First-principles data

When the reaction Al(acac)2* + F* → Al vacancy + AlF(acac)2(g) at a top Al atom (originally bonded to 3 O and 3 F) on (0001) surface of fluorinated α-Al₂O₃, 15.3 F atoms/nm² (surface unit cell of 1.37 nm²) is calculated with HSE06-D3(BJ)//r2SCAN+rVV10 (remark: not checked against measurements; a state may be metastable), the ΔE_des of the etch product is 2.13 eV.